First-principles data

Calculations on monoclinic Br8PaZn2 (space group C2/m) with r²SCAN+rVV10 yield a Pa-site μ_spin magnitude (incl. SOC) of 0.88 Bohr magnetons and a spin contribution to the total magnetic moment with SOC of 0.94 μB per formula unit.

With r2SCAN meta-GGA, we obtain for tetragonal Mn2Ti3W (space group P4/mmm) a Mn-site μ_spin magnitude (incl. SOC) of 3.16 Bohr magnetons.

With r²SCAN+rVV10, we obtain for hexagonal Se8TaV3 (space group P-6m2) a Ta-site μ_spin magnitude (incl. SOC) of 0.30 Bohr magnetons, a V-site μ_spin magnitude (incl. SOC) of 1.08 Bohr magnetons and a spin contribution to the total magnetic moment with SOC of 1.64 μB per formula unit.

Calculations on monoclinic Te8TiZr4 (space group C2/m) with r²SCAN+rVV10 yield a Ti-site μ_spin magnitude (incl. SOC) of 0.85 Bohr magnetons.

Calculations on orthorhombic Ce2CuS4Tl (space group Cmcm) with r2SCAN meta-GGA yield a Ce-site μ_spin magnitude (incl. SOC) of 0.98 Bohr magnetons.

With r²SCAN+U, we obtain for orthorhombic FeO4Ta (space group Pna21) a Fe-site μ_spin magnitude (incl. SOC) of 3.92 Bohr magnetons.

Calculations on NaTl2NpTe4 (space group P2/m) with r²SCAN+rVV10 yield a Np-site μ_spin magnitude (incl. SOC) of 3.38 Bohr magnetons.

With r2SCAN meta-GGA, we obtain for TiFePtZn (space group F-43m) a Fe-site μ_spin magnitude (incl. SOC) of 2.59 Bohr magnetons.

Calculations on K3NpPu3S8 (space group R-3m) with r²SCAN+rVV10 yield a Np-site μ_spin magnitude (incl. SOC) of 3.02 Bohr magnetons, a Pu-site μ_spin magnitude (incl. SOC) of 4.51 Bohr magnetons and a spin contribution to the total magnetic moment with SOC of 17.44 μB per formula unit.

With r²SCAN+U, we obtain for trigonal Fe2O9OsSr3 (space group P-3m1) a Fe-site μ_spin magnitude (incl. SOC) of 3.84 Bohr magnetons and an Os-site μ_spin magnitude (incl. SOC) of 0.79 Bohr magnetons.

Calculations on orthorhombic CrPtRh4 (space group Pmmm) with r2SCAN meta-GGA yield a Cr-site μ_spin magnitude (incl. SOC) of 2.64 Bohr magnetons.

With r2SCAN meta-GGA, we obtain for monoclinic BiBrMnS2 (space group C2/m) a Mn-site μ_spin magnitude (incl. SOC) of 4.35 Bohr magnetons.

With r2SCAN meta-GGA, we obtain for rhombohedral CaK4O8Pu3 (space group R-3m) a Pu-site μ_spin magnitude (incl. SOC) of 3.96 Bohr magnetons and a spin contribution to the total magnetic moment with SOC of 13.55 μB per formula unit.

Calculations on CePd2Sn3 (space group Pbcm) with r2SCAN meta-GGA yield a Ce-site μ_spin magnitude (incl. SOC) of 1.03 Bohr magnetons.

Calculations on rhombohedral AmB6Ba2O12 (space group R-3) with r2SCAN meta-GGA yield an Am-site μ_spin magnitude (incl. SOC) of 6.08 Bohr magnetons and a spin contribution to the total magnetic moment with SOC of 6.83 μB per formula unit.

With r2SCAN meta-GGA, we obtain for orthorhombic BiHf2Ti3 (space group Fmmm) a Ti-site μ_spin magnitude (incl. SOC) of 0.58 Bohr magnetons.

Calculations on tetragonal NiPt2Rh9 (space group P4/mmm) with r2SCAN meta-GGA yield a Ni-site μ_spin magnitude (incl. SOC) of 1.03 Bohr magnetons and a spin contribution to the total magnetic moment with SOC of 2.86 μB per formula unit.

Calculations on LiPa2O5 (space group C2/c) with r2SCAN meta-GGA yield a Pa-site μ_spin magnitude (incl. SOC) of 0.30 Bohr magnetons and a spin contribution to the total magnetic moment with SOC of 0.78 μB per formula unit.

Calculations on trigonal GaIrO6Sr (space group P312) with r2SCAN meta-GGA yield an Ir-site μ_spin magnitude (incl. SOC) of 0.60 Bohr magnetons.

With r2SCAN meta-GGA, we obtain for hexagonal GaHfMn6Sn5 (space group P-6m2) a Mn-site μ_spin magnitude (incl. SOC) of 3.47 Bohr magnetons.

With r²SCAN+rVV10, we obtain for rhombohedral Ce3InSe8Tl4 (space group R-3m) a Ce-site μ_spin magnitude (incl. SOC) of 0.95 Bohr magnetons.

With r²SCAN+rVV10, we obtain for monoclinic Pu2Rb2Se6Ti (space group C2/m) a Pu-site μ_spin magnitude (incl. SOC) of 4.57 Bohr magnetons, a Ti-site μ_spin magnitude (incl. SOC) of 0.25 Bohr magnetons and a spin contribution to the total magnetic moment with SOC of 9.71 μB per formula unit.

Calculations on trigonal BrClPu (space group P3m1) with r²SCAN+rVV10 yield a Pu-site μ_spin magnitude (incl. SOC) of 4.95 Bohr magnetons and a spin contribution to the total magnetic moment with SOC of 5.86 μB per formula unit.

Calculations on VPtAl2 (space group P4/mmm) with r2SCAN meta-GGA yield a V-site μ_spin magnitude (incl. SOC) of 2.01 Bohr magnetons and a Pt-site μ_spin magnitude (incl. SOC) of 0.15 Bohr magnetons.

With r²SCAN+U+rVV10, we obtain for rhombohedral Cl6SrTl2V (space group R-3) a V-site μ_spin magnitude (incl. SOC) of 2.48 Bohr magnetons.

Calculations on monoclinic CoO6PtY2 (space group P21/c) with r²SCAN+U yield a Co-site μ_spin magnitude (incl. SOC) of 2.56 Bohr magnetons and a spin contribution to the total magnetic moment with SOC of 2.99 μB per formula unit.

With r²SCAN+rVV10, we obtain for trigonal Br6InPuSr (space group P-31c) a Pu-site μ_spin magnitude (incl. SOC) of 4.64 Bohr magnetons and a spin contribution to the total magnetic moment with SOC of 4.86 μB per formula unit.

Calculations on trigonal CeO6UV (space group P-31c) with r²SCAN+U yield a Ce-site μ_spin magnitude (incl. SOC) of 0.93 Bohr magnetons, a V-site μ_spin magnitude (incl. SOC) of 1.47 Bohr magnetons and a spin contribution to the total magnetic moment with SOC of 2.97 μB per formula unit.

Calculations on KSnVTe4 (space group Pm) with r²SCAN+rVV10 yield a V-site μ_spin magnitude (incl. SOC) of 1.97 Bohr magnetons.

Calculations on monoclinic AcPu2Rb3S6 (space group C2/m) with r²SCAN+rVV10 yield a Pu-site μ_spin magnitude (incl. SOC) of 4.59 Bohr magnetons and a spin contribution to the total magnetic moment with SOC of 9.71 μB per formula unit.

Calculations on monoclinic Rb3Sr2Te6U (space group C2/m) with r²SCAN+rVV10 yield a U-site μ_spin magnitude (incl. SOC) of 1.52 Bohr magnetons.

With r2SCAN meta-GGA, we obtain for rhombohedral MnO6PbTl2 (space group R3) a Mn-site μ_spin magnitude (incl. SOC) of 2.54 Bohr magnetons.